Computed values

* monoclinic zirconium(IV) oxide [P21/c, No. 14], Fe substitutional on Zr, charge -1, spin 5/2, about C1 symmetry, nucleus: Zr with 7 O at 2.03 to 2.31 Å, 3.83 Å from the atom with the most spin: HSE06 (remark: hardly checked against measurements for such a metal; the isotropic part is numerically unsure by about 3 MHz; the isotropic part lacks core polarization) ⁹¹Zr isotropic hyperfine coupling constant -3.48 MHz